DFT results

amorphous SiO2 with 4.1 OH per nm², band of the O-H stretch of hydrogen-bonded OH bonded to Si (one mode per cell) at the reacting site before the step O-H* + O-HfI3* → (O)2HfI2* + HI (earlier: HfI4 binds at O-H and loses I as HI), 1.5 nm² cell by r²SCAN+rVV10 (remark: such values missed their lab check in r2SCAN+rVV10; one small patch, and a learned potential made the glass; rough for a hydrogen-bonded group) → anharmonic wavenumber ν̃_anh (Morse approximation) 3304 cm^-1